{"compound": "ordered Mg0.5Cd0.5S", "space_group": "R3m, #160", "system": "-2% biaxial strain parallel to (0001)", "method": "PBEsol", "orientationally averaged effective hole mass (harmonic average) [m_e]": 0.454, "strain-induced change in total energy [meV atom⁻¹]": 6.354, "avg. in-plane stress (+ = tension) [GPa]": -2.065}
{"compound": "In2GaSb3 (indium gallium antimonide)", "space_group": "P3m1, #156", "method": "LDA", "mean density of states in a window of roughly ±0.2 eV centred on EF [states/eV per atom]": 0.038, "GH [GPa]": 24.93, "Hill-averaged Young's modulus [GPa]": 63.90, "C11 [GPa]": 85.10, "C12 [GPa]": 31.74, "C13 [GPa]": 27.79}